Computed values

An ordered monolayer of the thiol C4H10S (R-SH → RS* + H*, R = butyl, H* on a surface anion) on bare monoclinic ZrO2(001) was studied in optB88-vdW on rev-vdW-DF2 geometries (remark: this kind of calculation missed its lab check), where its packing density with the lowest energy per molecule (out of 2.48 and 3.73) equals 2.48 molecules/nm².